Calculated properties

Crystal & Symmetry & Case & Functional & Remark & Result \\
\hline
monoclinic C4 Hf1 Mo1 Zr2 & C2/m & - & PBEsol & - & a-axis lattice constant 10.70 Å; unit-cell parameter b 3.221 Å; lattice constant c 5.573 Å; mass density 8.868 g/cm^3; avg. NN distance rNN 2.244 Å; lattice angle β of the conventional cell 100.1 ° \\
orthorhombic Ag1 Ge4 Pt3 Sr2 & C222 & indium-for-germanium substitution (site 3 of 3), 1/12 substitution & r²SCAN+SOC & doubtful: it includes the strain energy of another functional's geometry & energy of substitution 0.04 eV \\